Computed values

DD-r2SCANH gives SnMg₄SiO₈ [P3m1] a calculated band gap of 6.6 eV.

WC gives Mg2ZnHgSSe3 [Pm] a calculated band gap of 0.8 eV.

vdW-DF3-opt2 gives Al₄Pd₅Sc [P4/mmm] a calculated band gap of 0.0 eV.

HSE06 predicts that AuCuBr6 [R-3] (remark: doubtful) has a calculated band gap of 0.4 eV.

HSE06 predicts that Ni₂Co₄WMo [Cmmm] (+1.2% (010) biaxial strain) has a calculated band gap of 0.0 eV.

GW (G₀W₀@HSE06) predicts that Ga2Al4P5As [P3m1] has a calculated band gap of 2.3 eV.

HSE06 predicts that WAsBi [I4/mmm] has a calculated band gap of 0.0 eV.

HSE06 predicts that a sheet of Ge₂SeTe (+3% uniaxial strain along the shortest lattice vector) has a calculated band gap of 0.9 eV.